First-principles data

formula & symmetry & case & method & remark & result \\
\hline
InAlAs$_2$ & No. 156 & biaxially strained by -3% in the (11$\bar{2}$0) plane & DFT-r2SCAN & - & lowest zone-centre optic mode frequency (negative when imaginary) 50.90 cm^-1 \\
Zr$_2$NbCo$_2$ & No. 71 & - & DFT-PBEsol & without LO-TO splitting & ω$_{max}$(Γ) 254 cm^-1 \\
P$_4$Te$_3$ & No. 166 & - & DFT-PBEsol & doubtful: it relaxed to a cell whose proportions differ from the given one's by over 8% & incompressibility 66 GPa \\
Na$_3$Cl$_2$Br & No. 164 & - & PBEsol+D3 & - & direction-averaged hole mass m$_h$ (harmonic mean) 1.141 m₀ \\
PbZn$_4$S$_3$Se$_2$ & No. 44 & - & DFT-PBEsol & - & average volume per atom 23 Å3/atom \\
ZnInPSe & No. 160 & - & N12 & - & incompressibility 65 GPa \\
manganese dihydride & No. 139 & - & HSE06+SOC & not the ground state & largest single-site spin moment (m$_{max}$) 3.549 μB; magnitude of the largest atomic orbital magnetic moment 0.010 μB \\
Ti$_5$Ta & No. 189 & +2.4% axial strain in the [0001] direction & WC & - & near-Fermi-level density of states (DOS, window half-width ≈ 0.2 eV) 1.551 states/eV per atom \\